First-principles data

gallium arsenide in F4̄3m, As-vacancy-assisted migration of As-site Se, zinc-blende, q=+2; r²SCAN (remark: The guest and the vacancy have formal charges of one sign, so they may repel, and be kept together only by the definition); three-dimensional migration energy: 2.29 eV; energy at the top of the highest solute-atom jump: 1.86 eV
CuAu-ordered Ga2AsP in P-4m2, Ga migration by the vacancy mechanism, charge: 3, path: the easiest; HSE06 on a learned potential's paths; E_mig: 1.97 eV